Crystal & Space group & Case & Functional & Remark & Solute-vacancy binding energy (positive if they attract) [eV] \\
\hline
RhAl & Pm-3m & Sb migration by the vacancy mechanism, starting from Sb on Rh's site and a vacancy of Rh, whose lowest pair has Sb moved to Al's site & PBEsol on r2SCAN geometries & not checked against measurements; may not be converged with the cell's size; the host rearranges differently round the pair and the lone vacancy & 0.29 \\
AuAl$_2$ & Fm-3m & vacancy-mediated Hf diffusion, on Al's site, paired with a vacancy of Al & optB86b-vdW on r2SCAN geometries & not checked against measurements & 0.09 \\
Ru2Al3 & I4/mmm & Mn migration by the vacancy mechanism, on Ru's site, paired with a vacancy of Ru & DFT (r2SCAN) & not checked against measurements & 0.04 \\
NiAl & Pm-3m & vacancy-mediated Bi diffusion, starting from Bi on Ni's site and a vacancy of Ni, whose lowest pair has Bi moved to Al's site & PBEsol on r2SCAN geometries & not checked against measurements; may not be converged with the cell's size; the host rearranges differently round the pair and the lone vacancy & 0.72 \\
Ni$_2$Al$_3$ & P-3m1 & vacancy-mediated Au diffusion, on Ni's site, paired with a vacancy of Ni & DFT (r2SCAN) & not checked against measurements & 0.14 \\
NbN & P-6m2 & vacancy-mediated Au diffusion, on Nb's site, paired with a vacancy of Nb & PBEsol on r2SCAN geometries & not checked against measurements & 0.33 \\
W$_2$C & P-31m & vacancy-mediated In diffusion, on W's site, paired with a vacancy of W & optB86b-vdW on r2SCAN geometries & not checked against measurements; the host rearranges differently round the pair and the lone vacancy & 0.92 \\
ZrC & Fm-3m & Y migration by the vacancy mechanism, on Zr's site, paired with a vacancy of Zr & DFT (r2SCAN) & not checked against measurements & 0.67 \\
NbB$_2$ & P6/mmm & vacancy-mediated Ge diffusion, on Nb's site, paired with a vacancy of Nb & DFT (r2SCAN) & not checked against measurements; the ideal crystal is unstable in this method & 0.27 \\
Mo$_2$C & Pbcn & vacancy-mediated Ca diffusion, on Mo's site, paired with a vacancy of Mo, axes a < c < b & optB86b-vdW on r2SCAN geometries & not checked against measurements & 1.26 \\
MoC & P-6m2 & vacancy-mediated Ir diffusion, on C's site, paired with a vacancy of C & DFT (r2SCAN) & not checked against measurements; may not be converged with the cell's size; the host rearranges differently round the pair and the lone vacancy & 1.22 \\
TiC & Fm-3m & vacancy-mediated Fe diffusion, on Ti's site, paired with a vacancy of Ti & optB86b-vdW on r2SCAN geometries & not checked against measurements & 0.75 \\